r²SCAN+U run on SmMn(SeO₃)₂Cl in P1̄ finished: quadrupole coupling size (Cl) = 3.85 MHz, highest NQR line (Cl) = 2.03 MHz
r²SCAN+rVV10 run on Tl₂HgSnS₄ in I4̄2m finished: quadrupole coupling size (S) = 17.0 MHz, highest NQR line (S) = 9.66 MHz
r²SCAN run on LaMg2Ni9 in R-3m finished: quadrupole coupling size (Mg) = 0.327 MHz, highest NQR line (Mg) = 0.098 MHz
r²SCAN+rVV10 run on ZnInGaBr₄ in P2₁/m finished: quadrupole coupling size (In) = 39.1 MHz, highest NQR line (In) = 6.51 MHz, field gradient Vzz (Ga) = 2.67 ×10²¹ V/m², field gradient's asymmetry (Ga) = 0.13, quadrupole coupling size (Ga) = 11.0 MHz, highest NQR line (Ga) = 5.53 MHz
r²SCAN run on LaPd₂Au₁₀ in Fmmm finished: quadrupole coupling size (Pd) = 103 MHz, highest NQR line (Pd) = 27.7 MHz
r²SCAN+rVV10 run on LaCuSe₂ in P3m1 finished: quadrupole coupling size (Cu) = 5.28 MHz, highest NQR line (Cu) = 2.64 MHz
r²SCAN+rVV10 run on KCuThSe₃ in Cmcm finished: quadrupole coupling size (Cu) = 1.87 MHz, highest NQR line (Cu) = 0.988 MHz, field gradient Vzz (Th) = -8.92 ×10²¹ V/m², field gradient's asymmetry (Th) = 0.86, quadrupole coupling size (Th) = 671 MHz, highest NQR line (Th) = 182 MHz
r²SCAN run on BaMg₂MnH₈ in P3̄m1 finished: quadrupole coupling size (Mg) = 2.88 MHz, highest NQR line (Mg) = 0.864 MHz, field gradient Vzz (Mn) = 8.53 ×10²¹ V/m², field gradient's asymmetry (Mn) = 0.04, quadrupole coupling size (Mn) = 68.1 MHz, highest NQR line (Mn) = 20.4 MHz